* rutile titania, substitutional mercury on the titanium site, charge -1, spin 1/2, about Ci symmetry, nucleus: O with 2 Ti at 1.83 to 1.86 Å and 1 Hg at 2.31 Å, 2.31 Å from the atom with the most spin, mean of 2 alike: PBEsol on HSE06 geometries (remark: this charge is never the stable one) ¹⁷O isotropic hyperfine coupling constant -1.90 MHz, anisotropic part b of the ¹⁷O hyperfine interaction (A∥ = a_iso + 2b) -6.52 MHz, ¹⁷O nuclear quadrupole coupling e²Qq/h -2.32 MHz, atomic spin population (Voronoi partitioning) 0.039 electrons